Simulation summary

Crystal; Symmetry; Case; Functional; Remark; E_f [eV]
La2Pd3Ga4Sn; P-4m2, #115; neutral gallium self-interstitial (Ga_i), 30-atom cell, chemical potentials of the pure elements; PET-OMat-S (machine-learned potential); -; 0.93
ZrCuGaGe; P4/nmm; neutral Cu-on-Zr antisite, 32-atom cell, from the pure elements; r²SCAN; -; 3.04
Y8PtSe3S4; R-3m, #166; neutral hydrogen in an interstitial position (H_i), 32-atom cell, chemical potentials of the pure elements; HSE; doubtful: it includes the strain energy of another functional's geometry; -0.30
IrRh4Al5; P4/mmm; neutral H interstitial, 40-atom cell, from the pure elements; BEEF-vdW; doubtful: it includes the strain energy of another functional's geometry; 1.77
In3Ga3N4As2; Cm, #8; neutral indium vacancy (V_In) (next to 1 N), 36-atom cell, chemical potentials of the pure elements; HSE; doubtful: it includes the strain energy of another functional's geometry; 0.34
RhAuCu4; F-43m, #216; neutral gold vacancy (V_Au), 24-atom cell, chemical potentials of the pure elements; MACE-MPA-0 (machine-learned potential); -; 1.80
Y2HfN3; P-3m1; neutral C interstitial, 24-atom cell, from the pure elements; r2SCAN+rVV10+SOC; -; 3.99
Ti4ZnN2; Cmcm, #63; neutral oxygen in an interstitial position (O_i), 42-atom cell, chemical potentials of the pure elements; HSE; doubtful: it includes the strain energy of another functional's geometry; -2.91
CaLaInSn; F-43m; neutral Sn interstitial, 32-atom cell, from the pure elements; r2SCAN+SOC; doubtful; 0.99
Sc3Ni4P4; C2/m, #12; neutral phosphorus vacancy (V_P) (9-fold site), 33-atom cell, chemical potentials of the pure elements; r²SCAN; -; 3.12
cesium hexafluoroiridate(IV); Fm-3m, #225; neutral fluorine self-interstitial (F_i), 36-atom cell, chemical potentials of the pure elements; SevenNet-l3i5 (machine-learned potential); -; -0.17
TlIn4I5; R-3m, #166; neutral iodine vacancy (V_I) (site 3 of 3), 30-atom cell, chemical potentials of the pure elements; MS0; doubtful: it includes the strain energy of another functional's geometry; 2.76
YMn2Si; R3m, #160; neutral manganese vacancy (V_Mn) (site 1 of 2), 32-atom cell, chemical potentials of the pure elements; GGA-PBEsol; -; 1.48
Sr2Ag3AlSn4; P-4m2, #115; neutral antisite silver on the tin sublattice (Ag_Sn) (site 1 of 3), 30-atom cell, chemical potentials of the pure elements; GGA-PBEsol; doubtful; 0.50
KHBr2; P63/mmc, #194; neutral bromine vacancy (V_Br), 32-atom cell, chemical potentials of the pure elements; r2SCAN+D3(BJ); doubtful: it includes the strain energy of another functional's geometry; 3.60
Y2HfP3; I4/mmm; neutral Y vacancy, 30-atom cell, from the pure elements; GGA-PBEsol; -; 5.13